stannite Cu2BeSnSe4 [I-42m] | r²SCAN | ρ_calc: 5.51 g/cc | energy relative to competing phases: 31 meV/atom | atomisation energy per atom: 3.59 eV atom⁻¹ | N(EF): 0.02 per eV per atom
Ca2FeIrO6 [P21/c] | r²SCANh | cell volume per atom: 11.3 A^3/atom
SmVO3 [Pnma, no. 62] | PBEsol+DMFT at 600 K (remark: 4f levels left out) | minimum of the magnetic-ion character at the VBM and at the CBM (DMFT, 0 if gapless or if the gap is set by a wide band): 84 %
K2Pb2Se3 [C2/c, no. 15] | r²SCAN+rVV10 | ρ_calc: 5.25 g/cc | energy relative to competing phases: 50 meV/atom | atomisation energy per atom: 3.24 eV atom⁻¹
K4ZnP2 [R-3m, no. 166] | derived from r²SCAN and from AFQMC on cohesion (with the RPA's size correction) | cohesive energy density (CED) by auxiliary-field QMC: 0.0628 eV/Å³
Hf4GaN2(20-23) [P6_3/mmc, no. 194] | r²SCAN | surface energy γ: 2.09 J/m²
Mn7(HPO4)4(PO4)2 [P-1, no. 2] | r²SCAN+U (remark: the magnetic order is undecided) | net spin moment: 0.12 Bohr magnetons per atom
Ba4Y2Fe2O11 [Pmc2_1, no. 26] | HSE | calculated VBM–CBM gap: 2.16 eV
monoclinic NiWO4(010) | r²SCAN+U | surface energy γ: 0.78 J/m²
Ti2NiRh5 [Pbam, no. 55] | r²SCAN | shear modulus G: 129 GPa | modulus of elasticity: 330 GPa
Rb3Hg4Bi2(100) [C2/m, no. 12] | r²SCAN+rVV10 | workfunction: 3.04 eV
CsCuO [Cmcm, no. 63] | r²SCAN | net spin moment: 0.00 Bohr magnetons per atom